{"compound": "ZrNbRe2", "space_group": "P4/mmm", "system": "+3.38% shear strain between [100] and [001]", "method": "TPSS", "density of states within about 0.2 eV of the Fermi energy [states/eV per atom]": 0.604, "Fermi velocity averaged over the Fermi surface [10⁵ m/s]": 5.284}
{"compound": "Ca₂Ir₂GaSi", "space_group": "P4mm, no. 99", "method": "LDA", "density of states within about 0.2 eV of the Fermi energy [states/eV per atom]": 0.460}
{"compound": "MgPt2In", "space_group": "I4/mmm", "method": "LDA (VWN)", "density of states within about 0.2 eV of the Fermi energy [states/eV per atom]": 0.256, "Fermi velocity averaged over the Fermi surface [10⁵ m/s]": 9.738}
{"compound": "YPd₂Al", "space_group": "P6₃/mmc, no. 194", "system": "+1.12% [112̄0]/[11̄00] shear strain", "method": "GGA-PBEsol", "density of states within about 0.2 eV of the Fermi energy [states/eV per atom]": 0.560, "strain-induced change in total energy [meV per atom]": 0.273, "τ_shear [GPa]": 0.424}